Simulation summary

Tl$_3$Re$_2$OCl$_{10}$ (I4/mmm) was studied in r2SCAN+rVV10, where its energy above the ground-state hull equals 39 meV atom⁻¹, its cohesive energy (E$_{coh}$) equals 3.59 eV per atom, its ρ$_{calc}$ equals 5.41 g/cm3 and its DFT+SOC formation energy equals -1.110 eV per atom.

W$_3$MoSe$_4$S$_4$ (P3m1) was studied in r2SCAN+rVV10, where its energy above the ground-state hull equals 29 meV atom⁻¹, its cohesive energy (E$_{coh}$) equals 5.30 eV per atom, its ρ$_{calc}$ equals 7.81 g/cm3 and its DFT+SOC formation energy equals -0.753 eV per atom.